{"compound": "cubic AlCo2Mn", "space_group": "Fm-3m", "system": "nickel-on-manganese substitution, 1 in 8", "method": "MACE-MPA-0 (machine-learned potential)", "substitution energy E_sub [eV]": 0.80}
{"compound": "Ga2Al3O8", "space_group": "C2/m", "system": "N substituting for O (site 1 of 3), 1 in 16", "method": "DFT (LDA)", "remark": "doubtful: it includes the strain energy of another functional's geometry", "substitution energy E_sub [eV]": 5.36}
{"compound": "monoclinic Al2Cu2Se3Te", "space_group": "C2", "system": "bismuth-on-selenium substitution (site 2 of 2), 1 in 12", "method": "DFT-PBEsol", "substitution energy E_sub [eV]": 2.38}
{"compound": "Sc4SbTe3", "space_group": "Cmmm", "system": "Bi substituting for Sb, 1 in 4", "method": "DFT-r2SCAN", "substitution energy E_sub [eV]": 0.72}